First-principles data

Compound; Case; Theory; Remark; 0 K thermochemical limit for the reaction [eV]
the gas-phase dissociative ionization e⁻ + MeCN → CMe⁺ + N + 2 e⁻; parent molecule: acetonitrile; r²SCAN-D4//ωB97X-D3(BJ); -; 17.66
reaction Ti(SH)3(g) + e⁻ → Ti(SH)2(g) + SH⁻(g); -; ωB97M-V//ωB97X-D3(BJ); not checked against measurements; 1.01